Crystal  System  Theory  Remark  Result
amorphous In-Ga-Zn oxide (In:Ga:Zn = 1:4:1)  Ga atom (bonded to 4 O and 1 H; to 5 O without the defect; 1.82 Å from the defect) at an O vacancy holding one H (charge -1; as H on metal; the missing O was bonded to 1 In, 1 Ga and 1 Zn; nearest metals Zn at 2.2 Å, Ga at 2.2 Å, In at 2.5 Å, Ga at 2.8 Å and Zn at 3.1 Å)  r²SCAN  such values missed their lab check; a learned potential made the glass; it may ionize in a larger cell; metals trap two of the electrons, and in HSE06 such forms are almost never as stable as charge +1  C_Q(⁷¹Ga) -11.6 MHz; electric field gradient asymmetry parameter 0.81
amorphous In-Ga mixed oxide with a molar In-to-Ga ratio of 1:5  Ga atom (bonded to 5 O; 2.77 Å from the defect) at interstitial H (charge +1; as a hydroxyl; nearest metals Ga at 2.5 Å, Ga at 2.6 Å, In at 2.8 Å, Ga at 2.8 Å and In at 2.9 Å)  HSE06 on r2SCAN geometries  such values missed their lab check; a learned potential made the glass  C_Q(⁷¹Ga) 14.4 MHz